At the DD-r2SCAN level, a C-for-O substitution in HfO2 (hafnium dioxide) [#29] (oxygen site having 3 hafnium neighbours, mean distance 2.10 Å, excess of spin-up over spin-down worth 1 μB at charge +1 and 0 μB at charge 0, charge +1 relaxed to a metastable form) (remark: such values missed their lab check) shows an E_rel (q = +1, from the q = 0 geometry) of 1.20 eV, a Huang–Rhys factor for lattice relaxation after the charge-state change 0 → +1, evaluated in charge state +1 of 34, an effective vibrational quantum ħΩ at charge +1 along the generalized coordinate Q between charge states +1 and 0 of 30 meV, an E_rel (q = 0, from the q = +1 geometry) of 1.14 eV, a Huang–Rhys factor for lattice relaxation after the charge-state change +1 → 0, evaluated in charge state 0 of 34 and an effective vibrational quantum ħΩ at charge 0 along the generalized coordinate Q between charge states +1 and 0 of 28 meV.